Compound  Space group  Functional  Result
Cu15CoFe2Sc18O39  P-62m  r2SCAN+U  density 4.54 g/cm^3; signed distance to the hull of all other phases (positive above) 24 meV per atom
Fe₃Co₂Si₃  I-42d  r²SCAN  atomic volume 11 Å3/atom
SrMn3O4  Cm  r2SCAN+U  highest magnetic moment on any atom 3.98 Bohr magnetons; μ0M 0.00 T; energy change from FM to the most stable non-FM ordering -180 meV per magnetic atom
ScAl₃B₄O₁₂  C2  r²SCAN  density 3.83 g/cm^3; signed distance to the hull of all other phases (positive above) 67 meV per atom; cohesive energy per atom 6.66 eV per atom